Within GW (G0W0@r2SCAN), MoSr3O6 [P21/c] is found to have a computed band gap of 4.19 eV.